Calculated properties

At the DFT-r2SCAN level, CsKBi2O4 (C2) shows a calculated band gap of 2.55 eV.
At the DFT-PBEsol level, Ag<sub>3</sub>CuCl<sub>4</sub> (#121) (+1.2% (100) biaxial strain) shows an energy relative to the unstrained cell of 0.211 meV/atom and a mean in-plane stress, positive in tension of 0.121 GPa.
According to DFT-HSE06, RhPdO<sub>2</sub> (#166) (-3% [11-20] uniaxial strain) has a density of states within about 0.2 eV of the Fermi level of 0.089 states/eV per atom, an energy relative to the unstrained cell of 6.985 meV/atom and a uniaxial stress, positive in tension of -6.266 GPa.
According to r²SCAN+D3(BJ), W<sub>4</sub>Se<sub>3</sub>STe<sub>4</sub> (#8) has a formation energy of -0.37 eV/atom.
At the vdW-DF-C09 level, Al2TiO5 (Cmcm) (on the lattice of Sc2TiO5) shows a calculated smallest direct gap of 2.806 eV.
At the rVV10 level, TiMo<sub>3</sub>S<sub>5</sub>Se<sub>3</sub> (#156) (cell parameters taken from TiSn<sub>3</sub>S<sub>5</sub>Se<sub>3</sub>) (remark: doubtful) shows a net magnetic moment of 0.35 μB/atom.
According to rev-vdW-DF2, Rb<sub>2</sub>TlKH<sub>4</sub> (#65) has a formation energy of 0.02 eV/atom.
According to DFT-HSE06, IrRhPt<sub>10</sub> (#12) has a calculated band gap of 0.00 eV.